When the band of the antisymmetric C-H stretch of CH3 bonded to Si (6 modes per cell) at the reacting site after the step O-H* + SiMe3(NMe2) → O-SiMe3* + HNMe2 on alpha-quartz SiO2(10-10) carrying 7.6 vicinal silanols per square nanometre (cell area 1.3 nm²) is calculated with HSE06-D3(BJ) (remark: not checked against measurements; the product may have lower forms), the IR intensity per cell with the field normal to the surface is 7.2 km/mol.